DFT results

## Al8Te2Se3S3 in P3m1
PET-OMat-S+D3(BJ) (machine-learned potential) results
remark: without LO-TO splitting
highest-frequency Γ mode without LO–TO splitting: 458 cm^-1

## lanthanum digermanide in I4/mmm
PBEsol results
calculated band-gap energy: 0.00 eV
observed: LaGe2 (phase not stated): band gap = 0 eV (a metal, no gap)

## Hf3TaFe8 in P3m1
PBE results
magnetization M: 0.98 μB per atom

## CaAl2HfO6 in R32
HSE06 results
calculated direct band gap: 5.536 eV